Simulation summary

| Formula | Space group | System | Functional | Remark | Result |
|---|---|---|---|---|---|
| zirconium carbosulfide MAX phase | - | - | r²SCAN | - | lowest principal value of ρe-ph at room temperature from the r2SCAN functional 13.40 μΩ cm |
| KZnScSe3 | Cmcm | - | HSE06 | - | calculated Eg 2.56 eV |
| CuBr2Cl5 | P2/c | - | r2SCAN+rVV10 | - | enthalpy of formation -0.32 eV atom⁻¹ |
| FeIr3 | Pm-3m | - | r²SCAN | - | rms Fermi velocity 3.72 10⁵ m/s |
| PbHgSiS4 | I-4 | - | r2SCAN with spin-orbit coupling | - | r2SCAN spin splitting at the conduction band minimum 643 meV; r2SCAN share of the spin texture along one axis near the VBM 50 %; r2SCAN spin splitting at the valence band maximum 5 meV; linear-in-k spin-splitting parameter of the valence band edge from r²SCAN 0.16 eV Å; ΔE_valley (VBM, r2SCAN) 0.000 meV |
| YAlS3 | Ama2 | - | r2SCAN+rVV10 | - | electron band mass 0.73 m_e |
| LiPtBe2 | F-43m | - | r²SCAN | - | mean atomic volume 10.5 A^3/atom |
| TaVOs | P-3m1 | - | r²SCAN | - | enthalpy of formation -0.39 eV atom⁻¹ |
| BaAg2Te2 | P-3m1 | - | DD-RSH-CAM with spin-orbit coupling | - | calculated Eg 1.87 eV |
| LiNi3O4 | Pm-3m | - | a learned potential, quasi-harmonic to first order, on a structure that the potential relaxed and DFT didn't | - | αL (directional avg., 300 K, ML potential) 11.4 10⁻⁶/K; MLIP-predicted mean CLTE, 300 K to 1000 K 13.4 10⁻⁶/K; average Grüneisen parameter at room temperature from a machine-learning potential 1.67; MLIP-predicted isochoric thermal pressure coefficient at room temperature 6.58 MPa/K; axial thermal expansivity along a at room temperature using a machine-learned force field 11.4 10⁻⁶/K; linear thermal expansion coefficient along the b axis at room temperature from a machine-learned potential 11.4 10⁻⁶/K |
| low-pressure magnesium boron nitride | - | - | r2SCAN, of the electrons alone, at long wavelengths | - | refractive index n 1.958; linear birefringence 0.221 |
| CaLu3Pd4 | Im-3m | - | r²SCAN | - | mean atomic volume 20.2 A^3/atom |
| CsGaSBr2 | Pca21 | temperature: 300 | Boltzmann equation in PET-MAD, on a structure that the potential relaxed and DFT didn't | - | κC/(κP + κC) at room temperature (phonon BTE, ML potential) 29 %; four-phonon scattering fraction for heat-carrying phonons at room temperature (BTE, MLIP) 16 %; phonon MFP at 50% of cumulative κL at room temperature from the Boltzmann transport equation with an MLIP 1.9 nm |
| lithium zirconium chloride (Li2ZrCl6) | P-31m | - | HSE06 | - | calculated Eg 4.50 eV |
| SrCaTl | Pnma | wavelength: 300, thickness: 10 | PBEsol, for the best-conducting or the mean polarisation | above a zero of ε1 at 0.75 eV that is too damped to count | lowest plasmon energy (best-conducting or mean polarization) 9.48 eV |
| SrTiF6 | R-3 | - | r²SCAN | - | enthalpy of formation -3.93 eV atom⁻¹ |
| KGe5As5P2 | P21/c | - | r2SCAN+rVV10 | - | enthalpy of formation -0.15 eV atom⁻¹ |
| CuAl2SiP3Se | Pmn21 | - | r²SCAN | - | magnetic moment per atom 0.00 Bohr magnetons per atom |
| cesium tin chloride (CsSnCl3) | Cmcm | - | r2SCAN+rVV10 with independent particles and HSE06's gap | - | electronic contribution to the relative permittivity at the independent-particle level 4.01; Abbe's number 10.3; polarization anisotropy of the absorption onset 0.89 eV; photovoltaic efficiency limit for an absorber thickness of 500 nm 2.6 %; α at λ = 589 nm 0.00 per μm |
| TiRuBe2 | Fm-3m | - | PBE | - | enthalpy of formation -0.29 eV atom⁻¹ |
| Ti4NbN5 | I4/m | - | r²SCAN | - | enthalpy of formation -1.78 eV atom⁻¹ |
| AgRh(CO3)2 | P-3c1 | - | HSE06 | - | calculated min. direct gap 3.85 eV |
| CaLaBi | I4/mmm | - | r2SCAN+rVV10 | - | magnetic moment per atom 0.00 Bohr magnetons per atom |
| Li6MgBr6Cl2 | R3m | - | r²SCAN | - | magnetic moment per atom 0.00 Bohr magnetons per atom |